According to RPBE, Sn solute at the Σ5 (310)[001] STGB in bcc Mo (1.27 solutes per nm² of boundary) (remark: the same calculation in r2SCAN missed its lab check) has a minimum segregation energy over all sites, relative to the most stable bulk Mo site (negative if bound) of -0.67 eV.